First-principles data

| Crystal | Symmetry | Method | Remark | Formation energy [eV/atom] |
|---|---|---|---|---|
| GaMo2Ta | P4/mmm, no. 123 | DFT (r2SCAN) | - | -0.09 |
| GaInCu2S4 | I-4, no. 82 | DFT (LDA) | - | -0.65 |
| Cd4BrCl7 | Pm, no. 6 | r²SCAN+D3(BJ) | - | -1.39 |
| Al7InAs5P3 | R3m, no. 160 | DFT (LDA) | doubtful: it includes the strain energy of another functional's geometry | -0.48 |
| Sn7Si5C2 | R3m, no. 160 | optB88-vdW | doubtful: it includes the strain energy of another functional's geometry | 0.51 |
| CrSrF6 | R-3, no. 148 | r²SCAN+rVV10 | - | -3.36 |
| PtTiSSe3 | Pm, no. 6 | OFR2 | doubtful: it includes the strain energy of another functional's geometry | -0.83 |
| Cs2CaCd2Te4 | C2/m | MACE-MPA-0 (machine-learned potential) | - | -1.01 |
| Hg4OTe3 | P3m1, no. 156 | DFT (r2SCAN) | - | -0.07 |
| Ti3C2 | R-3m | DFT (r2SCAN) | - | -0.90 |
| InCu4Co | F-43m, no. 216 | PET-OMat-S (machine-learned potential) | not the ground state | 0.18 |
| ZrLa2CaO6 | R3, no. 146 | MACE-MPA-0+D3(BJ) (machine-learned potential) | - | -3.58 |